Simulation summary

With ωB97M-V//ωB97X-D3(BJ), we obtain for the gas-phase reaction WF6 + Si(OH)(OSiH3)3 → W(OSi(OSiH3)3)F5 + HF (second reactant: a molecular model of a lone silanol; surface modeled: silica) a Eckart tunneling factor at the highest transition state (100 °C) of 1.1, a Eckart tunneling factor at the highest transition state (200 °C) of 1.1, a Eckart tunneling factor at the highest transition state (300 °C) of 1 and a Eckart tunneling factor at the highest transition state (400 °C) of 1.
Calculations on the gas-phase reaction MoOCl4 + SiH3OH → Mo(OSiH3)(OH)Cl4 (second reactant: a molecular model of a lone silanol, in its smallest model; surface modeled: silica) with ωB97M-V//ωB97X-D3(BJ) (ωB97X-V for some structures) yield a Eckart tunneling factor at the highest transition state (100 °C) of 2.8, a Eckart tunneling factor at the highest transition state (200 °C) of 1.8, a Eckart tunneling factor at the highest transition state (300 °C) of 1.5 and a Eckart tunneling factor at the highest transition state (400 °C) of 1.3.